crystal; symmetry; case; method; result
lanthanum palladium platinum germanide LaPdPtGe2; F222; I-4m2-ordered; DFT-r2SCAN; "lattice parameter along the a axis 6.215 Å; b 6.218 Å; unit cell dimension c 10.11 Å; ρ 9.955 g cm⁻³; mean nearest-neighbour distance 2.696 Å"
calcium bismuth niobium oxide Ca2BiNbO6; C2/m; -; DFT-HSE06; "calculated E_g (direct) 3.134 eV; directionally averaged hole effective mass (harmonic mean) 0.516 m0"